Mg solute in the Σ19 (331)/[11̄0] symmetrical tilt grain boundary of fcc Cu, ground-state solute position, one solute per 1.11 nm² of boundary by r²SCAN => smallest Mg-Cu spacing around the Mg solute 2.58 Å, q_Bader of the Mg solute 1.59 e, volume of the Voronoi polyhedron around the Mg solute 13.0 Å3